Computed values

We ran r2SCAN on Tl2YO in P4/nmm, no. 129 and found that its energy of formation is -1.68 eV/atom.
We ran LDA on Tl2PdLi in Fm-3m, no. 225 and found that its repulsion by spin fluctuations μₛ is 0.03.
When WYN3 in R3c, no. 161 is calculated with at 0 K, r²SCAN, the largest clamped Pockels coefficient r is 16.64 pm/V, the largest clamped n³r is 546.2 pm/V and the clamped n³r over the permittivity along the field in the best direction is 15.11 pm/V.
When ZnCaAsI in P-3m1, no. 164 is calculated with rev-vdW-DF2, the net moment is 0.00 μB/atom.